Computed values

## MoO<sub>2</sub>(NH<sub>3</sub>) on Mo/N-terminated β-Mo<sub>2</sub>N(001)
rev-vdW-DF2 results
nearest-neighbour distance from adsorbate Mo to surface Mo: 2.65 Å
closest O(ads)–Mo(surf) contact: 2.00 Å
r(Mo–N) within the adsorbate: 2.27 Å
r(N–H) within the adsorbate: 1.02 Å
r(Mo–O) within the adsorbate: 1.90 Å

## aqueous reaction Ge(OH)<sub>3</sub>-OH + HF (Ge-O bond cleavage), 1 M etchant, 3 more waters treated explicitly, associative channel
LC-ωPBE-D3(BJ)/SMD//B3LYP-D4 results
remark: this method missed its lab check
relative Gibbs energy of the pre-reactive complex (25 °C, separated reactants as zero): 23.7 kJ/mol
G(TS1) − ΣG(isolated reactants) at 25 °C (Ge–F bond formation and 2 H transfers): 42.4 kJ/mol
ΔG(INT1, adduct) at 25 °C relative to separated reactants: 22.9 kJ/mol
Gibbs free energy of the second intermediate (adduct) relative to the separated reactants at 25 °C: 13.2 kJ/mol
Gibbs energy of the third reaction intermediate (adduct) minus the summed Gibbs energies of the individual reactants at 25 °C: 5.7 kJ/mol
free energy of the third transition state (Ge-O bond breaking) with respect to the isolated reactants at 25 °C: 25.8 kJ/mol